First-principles data

r2SCAN ΔSCF on r2SCAN+rVV10 geometries run on bare (111)-oriented iridium surface, Cl atom (in Cl2MoO; bonded to Mo) of the adsorbed product of the step MoO2Cl2 → MoOCl2* + O*, surface concentration Γ = 0.98 nm⁻² (remark: its lab check passed, but had no case like this; the product may have lower forms) finished: Cl 2p3/2 binding energy (referenced to the Fermi level, calibrated to one measured line) = 198.17 eV